r²SCAN+U+rVV10 predicts that Rb3Na3CrBr8 (C2/m, #12) has a minimum chromium–bromine bond distance d_min of 2.60 Å, a minimum sodium–bromine bond distance d_min of 2.95 Å and a minimum rubidium–bromine bond distance d_min of 3.34 Å. DFT (r2SCAN) gives Ba2RhZrO6 (Fm-3m, #225) a number of 2p electrons per oxygen atom in filled states of 5.1 and an oxygen 2p band centre (filled states only, Fermi level at zero) of -3.06 eV.